First-principles data

| formula | symmetry | functional | result |
|---|---|---|---|
| caesium tetrafluoroborate | I4_1/amd, No. 141 | DFT (r2SCAN) | calculated band gap 8.83 eV |
| AlSb2O6 | P4_2/mnm, No. 136 | DFT (r2SCAN) | shear modulus 65 GPa; Young's modulus 175 GPa |
| Cs2PtXe | Fm-3m, No. 225 | r2SCAN+rVV10 | volume 39.4 Å³/atom |
| AgPbVO4 | P-1, No. 2 | DFT (r2SCAN) | net moment 0.00 μB/atom |
| Ca3GeN3 | R-3, No. 148 | DFT (r2SCAN) | energy of formation -0.99 eV/atom |
| PrMn2SiC | Cmcm, No. 63 | DFT-PBE | volume 14.7 Å³/atom |
| KNaPdF4 | Pmmm | G0W0 from HSE06 | least direct gap by G0W0 from HSE06 5.65 eV; excess of the least direct gap over the band gap by G0W0 from HSE06 0.18 eV |
| SiH3(NH2) | Cmc21 | r2SCAN+D4 | density 1.07 g/cm³; energy above competing phases 130 meV/atom |